DFT results

- tetragonal WSi$_{2}$ (I4/mmm, no. 139): the Boltzmann equation for a metal (r2SCAN, scaled by Ziman's formula, with PBEsol's spin-orbit correction) r2SCAN Ziman electron-phonon resistivity at 77 K, SOC-corrected where applicable 1.03 μΩ cm
- BiScS$_{3}$ (P2$_{1}$/m, no. 11): DFT-HSE06 theoretical smallest direct band-gap energy E$_{g}$,dir 2.34 eV